First-principles data

With r2SCAN meta-GGA, we obtain for ZrO2 (polar orthorhombic Pca2₁) doped with Gd on 12.5% of the cation sublattice and charge-balanced by vacancies on 3.12% of O sites (biaxially strained (+2%) (001) film, one Zr28Gd4O62 special quasi-random supercell, monodomain state, direction 1 the long axis and direction 3 the polar axis, with P measured from fluorite) (remark: not checked against measurements; a more distorted form of the stress-free polar phase is lower) a piezoelectric constant d33,f of a clamped film (along its normal) of -5.45 pm/V.

Calculations on polar orthorhombic (Pca21) ZrO2 with Sc on 12.5% of the cation sites and Mo on 6.25% of the cation sites (stress-free, one quasi-random Zr26Sc4Mo2O64 cell, single domain, axis 1 the long one and 3 along the polarization as counted from fluorite) with r²SCAN+rVV10 (remark: not checked against measurements) yield a piezoelectric constant d33,f of a clamped film (along c) of -5.64 pm/V.